We ran PBE+D3 on ordered AlP<sub>0.5</sub>Sb<sub>0.5</sub> (space group R3m, #160) and found that its calculated lowest direct bandgap is 0.378 eV. When a (100) surface slab of BiIn (~7 Å thick, outermost Bi replaced by P) is calculated with GGA-PBEsol (remark: doubtful: the gap is so narrow that the bands may be crossed or inverted), the calculated lowest direct bandgap is 0.303 eV. When MgCdS2 (space group R-3m) is calculated with revPBE, the calculated lowest direct bandgap is 1.677 eV. We ran HSE06@PBE on the (010) surface of Cd3SeTe2 (space group Imm2) (13.8 Å film) and found that its calculated lowest direct bandgap is 1.696 eV.